LAK predicts that neutral Li at an interstitial site in Pb8S3SeTe4 (R-3m) (32-atom simulation cell, with respect to the elemental phases) (remark: doubtful: it includes the strain energy of another functional's geometry) has a defect formation energy of 0.20 eV.

r2SCAN meta-GGA predicts that a neutral Ge monovacancy (site 1 of 2) in MgZnGe3O8 (Cm) (26-atom simulation cell, with respect to the elemental phases) has a defect formation energy of 10.36 eV.

r²SCAN+SOC gives neutral N at an interstitial site in TaNb2WP4 (Pmm2) (32-atom simulation cell, with respect to the elemental phases) (remark: doubtful: it includes the strain energy of another functional's geometry) a defect formation energy of 1.67 eV.

DFT (PBEsol) predicts that a neutral La monovacancy in LaAuOS (Cmme) (32-atom simulation cell, with respect to the elemental phases) has a defect formation energy of 9.89 eV.